First-principles data

Co2CuFeGe8La4 (Cm, monoclinic), under 7.5 GPa pressure
functional: r2SCAN+rVV10+SOC
density of states within about 0.4 eV of the Fermi level: 0.484 states/eV per atom

CaGe2P2 (R-3m, rhombohedral), biaxial ε∥ = +1.6%, (0001) plane
functional: DFT-HSE06
density of states within about 0.2 eV of the Fermi level: 0.039 states/eV per atom

LaSi2Zn (P21/m, monoclinic), +0.75% [100] uniaxial strain
functional: PET-OMat-S (machine-learned potential)
volume: 20.1 Å³ per atom

Ag2Cr2Se6Ti (P-31m, trigonal)
functional: DFT-r2SCAN
net magnetic moment: 0.55 μB per atom

Co3Ga (Pm-3m, cubic), biaxial ε∥ = -1%, (001) plane
functional: PBEsol+SOC
density of states within about 0.2 eV of the Fermi level: 1.595 states/eV per atom
largest spin moment on one atom: 1.361 μB
largest orbital moment on one atom, in size: 0.088 μB

Hg4MgSe7Zn2 (Imm2, orthorhombic)
functional: DFT-r2SCAN
volume: 27.0 Å³ per atom

HfSnW2O10 (Cm)
functional: TM
calculated smallest direct gap: 0.637 eV

CaO3Zn2 (Immm, orthorhombic)
functional: SevenNet-l3i5 (machine-learned potential)
shear modulus (Hill average): 47.05 GPa
Young's modulus (Hill average): 124.8 GPa
Poisson's ratio (Hill average): 0.326
longitudinal speed of sound in a polycrystal: 5.996 km/s
transverse speed of sound in a polycrystal: 3.048 km/s
elastic Debye temperature: 444.7 K